A (11-20)-oriented surface of Ca-Rh-Al compound Ca2RhAl (No. 160) (4.2 Å slab) was studied in r2SCAN, where its theoretical VBM–CBM gap equals 0.00 eV.
Within PBEsol, a neutral As vacancy in zinc-blende AlAs (F-43m) (54-atom cell) (remark: doubtful: the moment doesn't fit the electron count, so bands are partly filled on this k-mesh) is found to have a M_tot per cell of 0.750 μ_B and a maximum spin magnetic moment on a single atom of 0.036 μ_B.
Within HSE06, Al substituting for Ga (AlGa) in Zn3GaO4 (zinc gallium oxide) (No. 121) (1 out of 4) is found to have a DOS near EF (about ±0.4 eV) of 0.089 states/eV per atom.
Within PBEsol, Hg4MgSe4Te (No. 44) is found to have an atomic volume of 29.7 Å3/atom.
Br substituting for O (BrO) in 2H-barium nickelate (No. 194) (8.33% Br substitution) was studied in HSE06, where its theoretical widest band gap in the vicinity of the Fermi level equals 2.290 eV, its theoretical E_LUMO − E_HOMO equals 2.290 eV, its M_tot per cell equals 1 μ_B and its maximum spin magnetic moment on a single atom equals 0.879 μ_B.
Within SG4, the Ru-Rh-Al compound RuRhAl2 (No. 123) is found to have an atomic volume of 13.1 Å3/atom.
A neutral Co vacancy defect (VCo) (site 2 of 3) in Co6AlGe (cobalt aluminum germanide) (No. 123) (calculated in a cell of 32 atoms) was studied in PBEsol (remark: doubtful), where its M_tot per cell equals 28.09 μ_B.
A neutral As vacancy (site 3 of 3) in Al6PAs5 (C2) (48-atom cell) was studied in HSE06, where its mean outward relaxation of the nearest neighbours around the defect equals -0.274 Å and its greatest distance moved by any host atom equals 0.406 Å.
Within GW (G0W0 from r2SCAN), a neutral Se vacancy defect (VSe) (next to 1 Cd, 1 Hg and 2 Pb) in PbCd2Hg2Se5 (lead cadmium mercury selenide) (No. 1) (calculated in a cell of 30 atoms) is found to have a theoretical widest band gap in the vicinity of the Fermi level of 0.811 eV and a theoretical E_LUMO − E_HOMO of 0.811 eV.
A neutral Br vacancy in a sheet of ZrSHBr (48-atom cell) was studied in HISS (remark: doubtful), where its theoretical widest band gap in the vicinity of the Fermi level equals 1.273 eV.
Within SG4, CoPdAs6 (cobalt palladium arsenide) (No. 12) is found to have a DOS near EF (about ±0.4 eV) of 0.420 states/eV per atom.
Within MS1, a (100)-oriented surface of Al2AsP (No. 31) (9.8 Å slab) is found to have an electron affinity (EA) of 3.68 eV.
Br2CoO3Sb2 (No. 2) was studied in HISS (remark: not the ground state), where its me* equals 0.59 mₑ.
Cd substituting for Zn (CdZn) in Sc-Co-Zn compound Sc4Co3Zn (No. 123) (1 out of 4) was studied in r2SCAN (remark: doubtful), where its M_tot per cell equals 3.535 μ_B.
Within PBEsol, Ba4Ag2N (barium silver nitride) (No. 11) is found to have a DOS near EF (about ±0.4 eV) of 0.672 states/eV per atom, a VRH shear modulus G of 5.91 GPa, a Young's modulus (Voigt–Reuss–Hill average) of 15.68 GPa, a Voigt-Reuss-Hill Poisson ratio ν_VRH of 0.327, a longitudinal acoustic velocity (polycrystalline average) of 2.149 km s⁻¹ and a transverse sound velocity vt of the polycrystalline aggregate of 1.090 km s⁻¹.
A (010)-oriented surface of TaNbMnB4 (tantalum niobium manganese boride) (No. 44) (6.4 Å slab) was studied in r2SCAN, where its total magnetic moment per atom equals 0.41 μ_B/atom.
A neutral F vacancy defect (VF) in F6Hg2OZn2 (No. 227) (44 atoms per supercell, pure elements as reference) was studied in r2SCAN, where its energy of formation equals 3.61 eV.
Within LDA, a (110)-oriented surface of Mo-Cu compound MoCu4 (No. 139) (3.6 Å slab) (remark: doubtful: it includes the strain energy of another functional's geometry) is found to have a surface energy γ of 2.49 J/m^2.
Within PBEsol, GaAlAs2 (gallium aluminum arsenide) (No. 8) is found to have a cell length a of 7.487 Å, a lattice parameter b of 12.29 Å and a cell parameter along the c axis of 3.701 Å.
AlInPSb (No. 8) was studied in PBEsol, where its formation energy per atom equals -0.15 eV per atom.
Within rev-vdW-DF2, a (100)-oriented surface of Ca-La-Ru compound CaLa2Ru (No. 12) (6.3 Å slab) (remark: doubtful: it includes the strain energy of another functional's geometry) is found to have a surface energy γ of 0.52 J/m^2.
Sb substituting for Se (SbSe) in Mg2SSe2Zn (No. 36) (1 out of 16) was studied in PBEsol, where its M_tot per cell equals 1 μ_B and its maximum spin magnetic moment on a single atom equals 0.264 μ_B.
Within r2SCAN, a (10-10)-oriented surface of Hf-Pt-Ni-Al compound Hf3Pt2NiAl3 (No. 189) (6.1 Å slab) (remark: doubtful) is found to have a DOS near EF (about ±0.2 eV) of 0.758 states/eV per atom.
Within PBEsol+DMFT, the (110) surface of ZrMnRh2 (Fm-3m) (8.9 Å film) is found to have a largest long-lived d-shell local moment in the paramagnetic state of 4.067 μ_B and a maximum instantaneous local moment of a d shell of 4.149 μ_B.
Within PBEsol, a neutral Sr vacancy defect (VSr) in B3LiN6Sr4 (No. 229) (28 atoms per supercell, pure elements as reference) is found to have an energy of formation of 6.61 eV.
Within BLYP, Cd substituting for Ni (CdNi) in Fe-Pt-Ni compound FePt2Ni (No. 123) (25% Cd substitution) is found to have a DOS near EF (about ±0.4 eV) of 0.929 states/eV per atom, a spin polarization around the Fermi energy of -60.79 %, a M_tot per cell of 17.62 μ_B and a maximum spin magnetic moment on a single atom of 3.202 μ_B.
A (110)-oriented surface of GeHgSb2 (No. 122) (6.7 Å slab) was studied in r2SCAN+SOC, where its DOS near EF (about ±0.2 eV) equals 0.158 states/eV per atom.
A (110)-oriented surface of V-Pd-Zn compound VPd2Zn (No. 123) (7.7 Å slab) was studied in r2SCAN, where its total magnetic moment per atom equals 0.53 μ_B/atom.
Cu4SSe5Si2 (No. 8) was studied in SCAN0, where its theoretical VBM–CBM gap equals 2.72 eV.
Within r2SCAN, the Y-Sc-Zn compound YSc2Zn (No. 123) is found to have a cell length a of 3.350 Å and a cell parameter along the c axis of 8.491 Å.
A (110)-oriented surface of V-Pd compound V5Pd (No. 12) (11.4 Å slab) was studied in HISS, where its work function Φ equals 3.60 eV.
Within r2SCAN, a (11-20)-oriented surface of ScZrP2 (scandium zirconium phosphide) (No. 166) (5.5 Å slab) is found to have a DOS near EF (about ±0.2 eV) of 0.356 states/eV per atom.